Calculated properties

Calculations on Zn₃SSe₂ in I4̄m2 with optB88-vdW (remark: without LO-TO splitting) yield a top optical phonon of 294 cm⁻¹.